First-principles data

We ran transition-state theory on r²SCAN+rVV10 on Mo(CO)6 adsorbed on a full inhibitor layer of acetylacetone (enol) (bound by Hacac + NH2* → C5H7O2* + NH3; 3.4 per nm²) on a-Si3N4 slab terminated by NH2 (4.3 nm⁻²) and NH (4.3 nm⁻²) (simulation cell cross-section 1.16 nm²) (remark: not checked against measurements; one patch of a glass that a learned potential made; the slab has a lower form; with estimated vibrations) and found that its Arrhenius activation energy E_a,des for desorption of the intact molecule, T = 250 °C is 0.40 eV, its log10 A (s⁻¹), molecular desorption, 250 °C is 16.4, its log10(k_des/s⁻¹) for molecular desorption at 150 °C is 11.6 and its log10(k_des/s⁻¹) for molecular desorption at 250 °C is 12.6.
When MoCl5 adsorbed on a full inhibitor layer of hexanethiol (bound by HexSH → C6H13S* + ½ H2; 6.1 per nm²) on clean W(110) (simulation cell cross-section 1.48 nm²) is calculated with transition-state theory on rev-vdW-DF2//r²SCAN+rVV10 (remark: not checked against measurements; each molecule is taken to wait as the bound ion; the adsorbed precursor is ionized, so this holds only at about one per cell; with estimated vibrations), the Arrhenius activation energy E_a,des for desorption of the intact molecule, T = 400 °C is 0.96 eV, the log10(k_des/s⁻¹) for molecular desorption at 250 °C is 7.6, the log10(k_des/s⁻¹) for molecular desorption at 400 °C is 9.7 and the log10(k_des/s⁻¹) for molecular desorption at 550 °C is 11.0.